Calculations on the reaction O-H* + HfCl4 → O-HfCl3* + HCl at a full inhibitor layer of bis(dimethylamino)dimethylsilane (bound by SiMe2(NMe2)2 + H* → SiC4H12N* + C2H7N; 0.7 per nm²) on methylated amorphous SiO2 (a model of SiOCH), with 2.8 Si-CH3 and 1.4 OH per nm² (1.45 nm² cell, gas at 10 Pa) with transition-state theory on HSE06-D3(BJ)//r2SCAN+rVV10 (remark: not checked against measurements; one patch of a glass that a learned potential made; the slab may have a lower form; with estimated vibrations) yield an Arrhenius E_a of the reaction from the adsorbed state at 250 °C of 0.65 eV, a log10 k_fwd (k_fwd in s⁻¹, adsorbed reactant) at 250 °C of 6.3, a log10 of the backward rate constant (s⁻¹) at 250 °C of 9.0, an Arrhenius activation energy for desorption of the gaseous product at 250 °C of 0.24 eV, a log10(k_des/s⁻¹) of the gaseous product at 250 °C of 11.6 and a log10 of the reactive sticking coefficient at 250 °C of -4.7.
With LAK on r2SCAN geometries, we obtain for InGaZnO4 (R3m) with Ge on 6.25% of the In sites (7.7×10²⁰ cm⁻³) (crystal with Ga and Zn in separate layers, periodic array of neutral dopants, at the undoped r2SCAN lattice, no spin-orbit coupling) (remark: not checked against measurements) a free electrons per dopant of 1.
With transition-state theory on r2SCAN+rVV10, we obtain for the reaction Hf(NMe2)4 → HfC8H24N4(H)* (in which the surface's O-H bond parts, with what it took from the surface in brackets; Hf(NMe2)4 = tetrakis(dimethylamido)hafnium) at a full inhibitor layer of pivalic acid (bound by tBuCOOH + OH* → C5H9O2* + H2O; 3.3 per nm²), less one molecule per cell, on amorphous HfO2 with 6.7 OH/nm² (1.19 nm² supercell, gas pressure 10 Pa) (remark: not checked against measurements; an unconfirmed saddle; one patch of a glass that a learned potential made; with estimated vibrations) a lg(A/s⁻¹) for the forward reaction of the adsorbed reactant, T = 250 °C of 9.9 and a log10 k_fwd (k_fwd in s⁻¹, adsorbed reactant) at 250 °C of 2.9.
Calculations on the aqueous oxidation of the Ge-Si bond of GeH-Si at a corner of a ten-atom cage cut from silicon and capped with H, as on a (111) face, with Si elsewhere (a cluster model of SiGe) by H2O2 (stepwise oxidative pathway, 1 M etchant, 3 added explicit waters) with ωB97M-V/SMD//B3LYP-D4 (remark: this method missed its lab check; the change with temperature is unreliable; ωB97M-V's barriers for Ge and SiGe are far above those from measured etch rates) yield a Gibbs free energy barrier at 80 °C (largest rise from the reactants or any preceding minimum) of 136.9 kJ/mol and a log10 of the reaction rate per bond in 1/s from the Eyring equation at 80 °C with 1 M etchant of -7.4.
Calculations on a gold interstitial (Au_i) in 4H-SiC with r2SCAN (remark: the guest may have taken a host atom's site) yield an Au–C nearest-neighbour bond length for charge +2 of 2.06 Å.
Calculations on an O vacancy holding one H (charge 0; with one electron trapped on metals) in In-Ga-Zn oxide (amorphous, 1:1:2 metal atomic ratio) with LAK on r2SCAN geometries (remark: not checked against measurements; a learned potential made the glass; such forms are almost never the stable ones; most sites may ionize in a larger cell) yield a mean overall electron spin resonance rms line width due to In, Ga and H hyperfine structure across 12 sites of 328.7 mT, an rms width of the whole ESR spectrum from In, Ga and H hyperfine splittings (smallest of 12 sites) of 16.0 mT, a σ of the entire EPR pattern (In, Ga and H hfs), max of 12 sites of 640.2 mT and a standard deviation (1σ) across 12 sites of the overall rms ESR linewidth from In, Ga and H hyperfine coupling of 218.6 mT.
Calculations on a surface Ru atom (bonded to 6 Al and 4 Ru, and to F of the adsorbate; level with the adsorbate-free surface's top heavy atom; one of 4 alike) beside reacted NF3 (split into N (on Al and Ru) and 3 × F (on Al and Ru)) on bare RuAl (110) substrate (coverage 1.00 × 10¹⁴ cm⁻²) with r2SCAN ΔSCF on r2SCAN+rVV10 geometries (remark: its lab check passed, but had no case like this; other products may be lower) yield an E_B(Ru 3d5/2) − E_B(substrate Ru 3d5/2) of -0.18 eV, a Ru 3d5/2 initial-state shift vs. the substrate line of -0.10 eV and a Ru 3d5/2 final-state shift vs. the substrate line of -0.08 eV.
With DD-RSH-CAM, we obtain for substitutional chromium on the silicon site (CrSi) in alpha-Si3N4 in P31c, no. 159 (6c site, 4-fold coordinated by nitrogen, average site–N distance 1.74 Å) a Cr–N nearest-neighbour bond length for charge -2 of 1.98 Å, an off-centre displacement of the Cr atom at charge -2 of 0.10 Å, a Cr–N nearest-neighbour bond length for charge -4 of 2.05 Å and an off-centre displacement of the Cr atom at charge -4 of 0.48 Å.
With HSE06, we obtain for lithium- and gallium-codoped wurtzite ZnO, with 4.17% and 4.17% of cation sites occupied, respectively (stress-free, Zn44Li2Ga2O48 SQS supercell, one configuration) (remark: not checked against measurements) an ε_11^S (static, ⊥ c) of 8.14 and a clamped static relative permittivity along the c axis of 9.10.
With PBEsol on r2SCAN geometries, we obtain for the model's 24 Al atoms bonded to four O in the amorphous Al2O3 in a stack of amorphous Al2O3 between Ru(0001) electrodes (remark: atoms' shifts narrowly missed their lab check; one small model of the interface; the stack has a lower, rebuilt form; the shift's zero is unsure by a few tenths of an eV; the frozen core made Al's shifts 12% off in test molecules) an average initial-state Al 2p core-level shift relative to the mean line in amorphous Al2O3 3 to 5.5 Å from the metal of 0.07 eV, a minimum initial-state Al 2p core-level shift relative to the mean line in amorphous Al2O3 3 to 5.5 Å from the metal of -0.82 eV and a maximum initial-state contribution to the Al 2p binding-energy shift, measured from the mean line 3 to 5.5 Å into the amorphous Al2O3 from the metal of 0.87 eV.
Calculations on *CCOH → *CCO + *H over Rh(211) with r2SCAN+rVV10//rev-vdW-DF2 (remark: not checked against measurements; the slab's lower magnetic state isn't used) yield a reaction energy with each species adsorbed separately of -0.17 eV.
Calculations on an O atom (bonded to 2 In and 1 Zn; 2.67 Å from the defect) at an O vacancy holding one H (charge +1; as H on metal; the missing O was bonded to 1 In and 2 Ga; nearest metals Ga at 1.8 Å, Ga at 1.8 Å, In at 2.2 Å, Zn at 3.4 Å and In at 3.4 Å) in underdense amorphous InGaZnO4 of density 5.53 g/cm³ with r2SCAN (remark: not checked against measurements; a learned potential made the glass; without the cell's charged background, about 0.2 eV higher per unit of positive charge; with the core hole its sign may differ) yield an initial-state ΔBE(O 1s) vs. the O mean in the defect-free film of 0.34 eV and an O 1s BE shift (initial state only, same atom, defective minus pristine) of 0.41 eV.
With LAK on r2SCAN geometries, we obtain for an O atom (bonded to 2 Ga and 2 Zn; 3.99 Å from the defect) at interstitial H (charge -1; as a hydroxyl; nearest metals Ga at 2.4 Å, Zn at 2.5 Å, Zn at 2.5 Å, Zn at 2.6 Å and Zn at 3.0 Å) in amorphous Ga-Zn oxide (Ga:Zn = 1:5) (remark: such values missed their lab check; a learned potential made the glass; it may ionize in a larger cell; metals trap two of the electrons, and in HSE06 such forms are almost never as stable as charge +1; includes a lasting rearrangement of the glass) a C_Q(¹⁷O) of -2.30 MHz.
Calculations on H bound to a monovacancy in cubic Ag in Fm-3m, no. 225 (H adjacent to 5 Ag, relative to the vacancy-free host and H2 gas) with r2SCAN+rVV10 on rescaled r2SCAN geometries (remark: not checked against measurements) yield a heat of solution without zero-point correction of 1.40 eV and an E_sol incl. r2SCAN ZPE of 1.36 eV.
Calculations on an In atom (neighbours O at 2.09, 2.11, 2.15, 2.17 and 2.23 Å; nearest metal Ga at 3.09 Å; 3.63 Å from the defect) at interstitial H (charge 0; as H on metal; nearest metals Zn at 1.7 Å, In at 2.4 Å, Zn at 3.0 Å, In at 3.2 Å and Zn at 3.2 Å) in In-Ga-Zn oxide (amorphous, 4:2:3 metal atomic ratio) with LAK on r2SCAN geometries (remark: a learned potential made the glass; the structure isn't a minimum in HSE06; the isotropic part lacks core polarization; this form is never the stable one in HSE06) yield an isotropic hyperfine parameter a for In-115 of -46.1 MHz, a ¹¹⁵In HFCC (smallest-magnitude principal component) of -43.9 MHz, a ¹¹⁵In hyperfine interaction along the principal axis of second-strongest coupling of -46.9 MHz and a principal value of A(¹¹⁵In) with the largest magnitude of -47.6 MHz.
With ωB97M-V//ωB97X-D3(BJ), we obtain for the gas-phase dissociative ionization e⁻ + Nb(NMe2)4 → Nb(NMe2)3⁺ + NMe2 + 2 e⁻ (remark: not checked against measurements) a thermochemical threshold at 0 K of 8.69 eV.
Calculations on Si–O bond cleavage in Si(OH)3-OSi(OH)3 (a cluster model of SiO2) by H3PO4 together with H3O⁺ in aqueous solution (3 additional explicit water molecules, 1 M preassociated etchant, associative pathway) with B3LYP-D4/C-PCM (remark: this method missed its lab check) yield a Gibbs free energy at 25 °C of the upper point relative to the lower point (points taken from the ωB97M-V barrier) of 46.3 kJ/mol.
Calculations on the prereaction complex for the insertion IrH(CO)4(g) + SiH2(g) → Ir(SiH3)(CO)4(g) (singlet state) with PW6B95-D3(BJ)//ωB97X-D3(BJ) (remark: not checked against measurements) yield an enthalpy relative to the separated reactants at 298 K of -65.8 kJ/mol.
Calculations on a pair of neutral Be and Br atoms in vacuum (lowest electronic state found, classical scattering, repulsive part of the potential, Be projectile on a stationary Br target, lab-frame energy) with scalar-relativistic r2SCAN (remark: not checked against measurements) yield a −(1/N)(dE/dx)_n at E = 111 eV of 44.3 eV Å², a −(1/N)(dE/dx)_n at E = 334 eV of 67.4 eV Å², a −(1/N)(dE/dx)_n at E = 1113 eV of 96.3 eV Å² and a −(1/N)(dE/dx)_n at E = 3338 eV of 110 eV Å².
Calculations on the bond scission of adsorbed CH2CHCH that gives C2H2* and CH2* on the Si-terminated (111) surface of CoSi2 with rev-vdW-DF2 yield a transition-state C–C bond length for the bond being broken of 2.20 Å, a modulus of the imaginary harmonic frequency of the transition structure on a rigid slab of 238 cm-1, a q_Bader(ads) at the TS of -1.83 e and a ZPE correction to E_a,fwd of -0.10 eV.
Calculations on substitutional hydrogen on the arsenic site (HAs) in cubic GaAs (uncharged defect, hydrogen relaxed away from the ideal site, effectively an interstitial with an adjacent vacancy) with r2SCAN (remark: rough, as an atom is too loosely held to be harmonic) yield an on-site IFC of H (softest axis) of 0.9 eV/Å², an intermediate principal on-site spring constant k_mid of hydrogen of 1.1 eV/Å² and an on-site force constant of H along the stiffest direction of 11.7 eV/Å².
With optB88-vdW//rev-vdW-DF2, we obtain for *CHCO → *CHC + *O over Pt(111) (remark: not checked against measurements) a reaction energy with each species adsorbed separately of 1.70 eV.
Calculations on tetragonal (P42/nmc) Hf0.5Zr0.5O2 (clamped to the polar phase's (101) plane at -1% biaxial strain, in its own lowest orientation, one quasi-random Hf16Zr16O64 cell) with r2SCAN+rVV10 yield a density (ρ) of 8.411 g/cm^3 and an effective infrared-active mode frequency of 199 cm-1.
With r2SCAN, we obtain for Al3Sc in Pm-3m (remark: not checked against measurements) an E_f(Schottky) per formula unit, defects at infinite separation of 5.07 eV, a formation energy of a well-separated antisite pair of 3.59 eV, a formation energy of an Al Frenkel pair (isolated vacancy and interstitial) of 4.36 eV and a formation energy of an Sc Frenkel pair (isolated vacancy and interstitial) of 5.77 eV.